CsAg2Sb (space group R-3m) was studied in r2SCAN+rVV10, where its average volume per atom equals 32.7 Å³/atom.
Y6RuSn2 (space group P-62m) was studied in r2SCAN, where its magnetic moment per atom equals 0.11 μB/atom.
Hf6FeTe2 (space group P-62m) was studied in r2SCAN, where its calculated energy band gap equals 0.00 eV.
Within r2SCAN, FeIrAs4 (space group P2/m) is found to have a C11 of 308 GPa, a C12 of 122 GPa, a C13 of 78.8 GPa, a C22 of 188 GPa, a C23 of 50.6 GPa and a C33 of 379 GPa.
Within r2SCAN+rVV10, KLiInI3 (space group P21/m) is found to have an energy above the ground-state hull of 50 meV per atom, an E_coh per atom of 2.74 eV/atom, a calculated density of 3.64 g cm⁻³ and a SOC-corrected formation energy of -1.128 eV/atom.
Ce2CuMnS5 (space group Cmc2_1) was studied in r2SCAN, where its magnetic moment per atom equals 0.67 μB/atom.
MgRuAs (space group Pnma) was studied in r2SCAN, where its reflectance at 450 nm equals 50 %, its reflectance at 550 nm equals 45 %, its reflectance at 633 nm equals 46 % and its reflectance at 650 nm equals 46 %.
C13H16ClCuN3O3 (space group P-1) was studied in r2SCAN+rVV10, where its energy separation to the next valence band of the same spin equals 0.12 eV.
FeAsO4 (space group Pmn2_1) was studied in r2SCAN+U, where its distance between the nearest arsenic and oxygen atoms equals 1.65 angstrom and its distance between the nearest iron and oxygen atoms equals 1.96 angstrom.
Within r2SCAN+U shifted to the HSE06 gap, Li3Cr2(CO3)2(PO4)2 (space group P1) is found to have a long-wavelength index of refraction of 2.39, a high-frequency dielectric constant of 5.72, an optical constant n at 589 nm of 1.66, a birefringence in the long-wavelength limit of 0.929, a refractive-index anisotropy at 589 nm of 0.315 and a direct absorption edge (α = 1 μm⁻¹) of 0.95 eV.
Within r2SCAN+rVV10, CsK2OI (space group P4/mmm) is found to have an electron effective mass m* of 0.38 mₑ.
C14H8N2S2 (space group P2_1/c) was studied in r2SCAN+rVV10, where its formation enthalpy equals 0.05 eV/atom.